Calculated properties

At the r2SCAN level, HfCuGe (I4/mmm) shows an average vibrational frequency of the hafnium atoms of 125 cm⁻¹, an average vibrational frequency of the copper atoms of 149 cm⁻¹ and an average vibrational frequency of the germanium atoms of 200 cm⁻¹.

According to r2SCAN, InCa₂SbO₆ (P2₁/c, monoclinic) has an average vibrational frequency of the calcium atoms of 215 cm⁻¹, an average vibrational frequency of the indium atoms of 181 cm⁻¹, an average vibrational frequency of the antimony atoms of 245 cm⁻¹ and an average vibrational frequency of the oxygen atoms of 419 cm⁻¹.

At the r2SCAN level, CaBa₂B₂S₆ (C2/m, monoclinic) shows an average vibrational frequency of the barium atoms of 74 cm⁻¹, an average vibrational frequency of the calcium atoms of 182 cm⁻¹, an average vibrational frequency of the boron atoms of 624 cm⁻¹ and an average vibrational frequency of the sulfur atoms of 226 cm⁻¹.

According to r2SCAN+U+rVV10, the cesium manganese iodide Cs₃MnI₅ (I4/mcm, tetragonal) has an average vibrational frequency of the cesium atoms of 50 cm⁻¹, an average vibrational frequency of the manganese atoms of 161 cm⁻¹ and an average vibrational frequency of the iodine atoms of 60 cm⁻¹.

According to r2SCAN, the copper zinc manganese sulfide CuZn₂MnS₄ (I4̄2m, tetragonal) has an average vibrational frequency of the copper atoms of 132 cm⁻¹, an average vibrational frequency of the zinc atoms of 145 cm⁻¹, an average vibrational frequency of the manganese atoms of 179 cm⁻¹ and an average vibrational frequency of the sulfur atoms of 260 cm⁻¹.

According to r2SCAN, In₃CuP₂S₂ (P4̄m2, tetragonal) has a DOS-weighted average phonon frequency ωav of 195 cm⁻¹, a Debye temperature θD from the average phonon frequency of 374 K, a largest phonon DOS gap of 42 cm⁻¹, a zero-point energy correction of 36.2 meV per atom and a specific heat capacity at constant volume cV (T = 298 K) of 0.341 J g⁻¹ K⁻¹.

According to r2SCAN, α-LiSiON has an average vibrational frequency of the lithium atoms of 408 cm⁻¹, an average vibrational frequency of the silicon atoms of 554 cm⁻¹, an average vibrational frequency of the oxygen atoms of 480 cm⁻¹ and an average vibrational frequency of the nitrogen atoms of 683 cm⁻¹.

According to r2SCAN, ZnB₂O₄ (C2/c, monoclinic) has an average vibrational frequency of the zinc atoms of 168 cm⁻¹, an average vibrational frequency of the boron atoms of 842 cm⁻¹ and an average vibrational frequency of the oxygen atoms of 586 cm⁻¹.

At the r2SCAN level, BaCO₃ (R3m, rhombohedral) shows an average vibrational frequency of the barium atoms of 101 cm⁻¹, an average vibrational frequency of the carbon atoms of 996 cm⁻¹ and an average vibrational frequency of the oxygen atoms of 473 cm⁻¹.

At the r2SCAN+rVV10 level, SrCuBi intermetallic (P6₃/mmc, hexagonal) shows a DOS-weighted average phonon frequency ωav of 101 cm⁻¹, a Debye temperature θD from the average phonon frequency of 195 K, a largest phonon DOS gap of 0 cm⁻¹, a zero-point energy correction of 18.9 meV per atom and a specific heat capacity at constant volume cV (T = 298 K) of 0.203 J g⁻¹ K⁻¹.

According to r2SCAN, K2Ag4S3 (C2/m) has an average vibrational frequency of the potassium atoms of 112 cm⁻¹, an average vibrational frequency of the silver atoms of 76 cm⁻¹ and an average vibrational frequency of the sulfur atoms of 193 cm⁻¹.

At the r2SCAN level, the yttrium copper antimonide YCuSb₂ (P4/nmm, tetragonal) shows an average vibrational frequency of the yttrium atoms of 123 cm⁻¹, an average vibrational frequency of the copper atoms of 110 cm⁻¹ and an average vibrational frequency of the antimony atoms of 116 cm⁻¹.

At the r2SCAN level, PrSbO4 (P21/c) shows an average vibrational frequency of the praseodymium atoms of 142 cm⁻¹, an average vibrational frequency of the antimony atoms of 239 cm⁻¹ and an average vibrational frequency of the oxygen atoms of 437 cm⁻¹.

According to r2SCAN+rVV10, Mg4Se3S (R3m) has an average vibrational frequency of the magnesium atoms of 255 cm⁻¹, an average vibrational frequency of the selenium atoms of 136 cm⁻¹ and an average vibrational frequency of the sulfur atoms of 226 cm⁻¹.

At the r2SCAN level, the europium bismuth sulfide EuBi₂S₄ (Pnma, orthorhombic) shows an average vibrational frequency of the europium atoms of 78 cm⁻¹, an average vibrational frequency of the bismuth atoms of 71 cm⁻¹ and an average vibrational frequency of the sulfur atoms of 192 cm⁻¹.

At the r2SCAN level, the strontium gallium sulfide SrGa₂S₄ (Cccm, orthorhombic) shows an average vibrational frequency of the strontium atoms of 100 cm⁻¹, an average vibrational frequency of the gallium atoms of 184 cm⁻¹ and an average vibrational frequency of the sulfur atoms of 248 cm⁻¹.

At the r2SCAN level, CuAu-ordered GaAs₀.₅P₀.₅ shows an average vibrational frequency of the gallium atoms of 179 cm⁻¹, an average vibrational frequency of the arsenic atoms of 194 cm⁻¹ and an average vibrational frequency of the phosphorus atoms of 311 cm⁻¹.

According to r2SCAN, BaB₂C₂ (I4/mcm, tetragonal) has a DOS-weighted average phonon frequency ωav of 568 cm⁻¹, a Debye temperature θD from the average phonon frequency of 1089 K, a largest phonon DOS gap of 18 cm⁻¹, a zero-point energy correction of 105.6 meV per atom and a specific heat capacity at constant volume cV (T = 298 K) of 0.390 J g⁻¹ K⁻¹.

At the r2SCAN+rVV10 level, Eu2PI (R-3m) shows an average vibrational frequency of the europium atoms of 87 cm⁻¹, an average vibrational frequency of the phosphorus atoms of 224 cm⁻¹ and an average vibrational frequency of the iodine atoms of 78 cm⁻¹.

At the r2SCAN level, the strontium gallium oxide Sr₃Ga₄O₉ (P1̄, triclinic) shows an average vibrational frequency of the strontium atoms of 136 cm⁻¹, an average vibrational frequency of the gallium atoms of 252 cm⁻¹ and an average vibrational frequency of the oxygen atoms of 432 cm⁻¹.

At the r2SCAN+rVV10 level, In₂SeS₂ (I4₁md, tetragonal) shows an average vibrational frequency of the indium atoms of 124 cm⁻¹, an average vibrational frequency of the selenium atoms of 121 cm⁻¹ and an average vibrational frequency of the sulfur atoms of 253 cm⁻¹.

According to r2SCAN, weberite-type NbLa₃O₇ (Pnma, orthorhombic) has an average vibrational frequency of the lanthanum atoms of 134 cm⁻¹, an average vibrational frequency of the niobium atoms of 247 cm⁻¹ and an average vibrational frequency of the oxygen atoms of 371 cm⁻¹.

At the r2SCAN level, WLi₂O₄-IV shows an average vibrational frequency of the lithium atoms of 358 cm⁻¹, an average vibrational frequency of the tungsten atoms of 188 cm⁻¹ and an average vibrational frequency of the oxygen atoms of 468 cm⁻¹.

At the r2SCAN level, antifluorite Mg₂Ge (Fm3̄m, cubic) shows an average vibrational frequency of the magnesium atoms of 219 cm⁻¹ and an average vibrational frequency of the germanium atoms of 152 cm⁻¹.

According to r2SCAN, CaZnSn intermetallic (P6₃mc, hexagonal) has an average vibrational frequency of the calcium atoms of 171 cm⁻¹, an average vibrational frequency of the zinc atoms of 125 cm⁻¹ and an average vibrational frequency of the tin atoms of 113 cm⁻¹.

According to r2SCAN+U, V₃OF₅ (C2/m, monoclinic) has a DOS-weighted average phonon frequency ωav of 304 cm⁻¹, a Debye temperature θD from the average phonon frequency of 583 K, a largest phonon DOS gap of 0 cm⁻¹, a zero-point energy correction of 56.5 meV per atom and a specific heat capacity at constant volume cV (T = 298 K) of 0.700 J g⁻¹ K⁻¹.

According to r2SCAN, the calcium molybdenum nitride Ca₂MoN₃ (P1̄, triclinic) has an average vibrational frequency of the calcium atoms of 198 cm⁻¹, an average vibrational frequency of the molybdenum atoms of 269 cm⁻¹ and an average vibrational frequency of the nitrogen atoms of 455 cm⁻¹.

At the r2SCAN+rVV10 level, PNF₂ (Cmc2₁, orthorhombic) shows an average vibrational frequency of the phosphorus atoms of 629 cm⁻¹, an average vibrational frequency of the nitrogen atoms of 679 cm⁻¹ and an average vibrational frequency of the fluorine atoms of 363 cm⁻¹.

At the r2SCAN+rVV10 level, the cesium niobium chloride Cs₃Nb₂Cl₉ (P6₃/mmc, hexagonal) shows an average vibrational frequency of the cesium atoms of 57 cm⁻¹, an average vibrational frequency of the niobium atoms of 199 cm⁻¹ and an average vibrational frequency of the chlorine atoms of 172 cm⁻¹.

According to r2SCAN, Rb2MoO4 (C2/m) has an average vibrational frequency of the rubidium atoms of 82 cm⁻¹, an average vibrational frequency of the molybdenum atoms of 286 cm⁻¹ and an average vibrational frequency of the oxygen atoms of 403 cm⁻¹.

At the r2SCAN+rVV10 level, the rubidium sodium gold arsenide RbNa₂Au₃As₂ (R3̄m, rhombohedral) shows an average vibrational frequency of the rubidium atoms of 79 cm⁻¹, an average vibrational frequency of the sodium atoms of 119 cm⁻¹, an average vibrational frequency of the gold atoms of 77 cm⁻¹ and an average vibrational frequency of the arsenic atoms of 152 cm⁻¹.

At the r2SCAN level, Ba4InTaO8 (Cmmm) shows an average vibrational frequency of the barium atoms of 104 cm⁻¹, an average vibrational frequency of the indium atoms of 184 cm⁻¹, an average vibrational frequency of the tantalum atoms of 181 cm⁻¹ and an average vibrational frequency of the oxygen atoms of 354 cm⁻¹.